DFT results

[r²SCAN with HSE06's shift] non-crystalline Ta-Nb-Te-O (cation ratio Ta:Nb:Te = 23:5:72) (remark: a learned potential made the glass): calculated Tauc gap = 3.49 eV, refractive index at 633 nm = 2.189
[r²SCAN with HSE06's shift] non-crystalline Hf-Si-Ta-O (cation ratio Hf:Si:Ta = 51:28:21) (remark: a learned potential made the glass): calculated Tauc gap = 5.20 eV, refractive index at 633 nm = 1.897
[r²SCAN with HSE06's shift] non-crystalline silver-germanium-arsenic-selenium (22 at.% Ag, 19 at.% Ge, 29 at.% As and 30 at.% Se) (remark: a learned potential made the glass; this method failed a lab check: Tauc gap, between like materials): calculated Tauc gap = 0.491 eV
[r²SCAN with HSE06's shift] non-crystalline germanium-tellurium-selenium (38 at.% Ge, 32 at.% Te and 30 at.% Se) (remark: a learned potential made the glass; this method failed a lab check: Tauc gap, between like materials): calculated Tauc gap = 0.778 eV
[r²SCAN with HSE06's shift] amorphous Si67Al25Ti8 oxide (remark: a learned potential made the glass): calculated Tauc gap = 4.43 eV, refractive index at 633 nm = 1.537
[r²SCAN with HSE06's shift] non-crystalline Si-Al-B-O (cation ratio Si:Al:B = 51:40:9) (remark: a learned potential made the glass): calculated Tauc gap = 6.52 eV, refractive index at 633 nm = 1.531
[r²SCAN with HSE06's shift] amorphous Al37Si37Mg26 oxide (remark: a learned potential made the glass): calculated Tauc gap = 5.94 eV, refractive index at 633 nm = 1.607
[r²SCAN with HSE06's shift] non-crystalline Hf-doped Ta2O5 (16 cation % Hf) (remark: a learned potential made the glass): calculated Tauc gap = 4.65 eV, refractive index at 633 nm = 2.121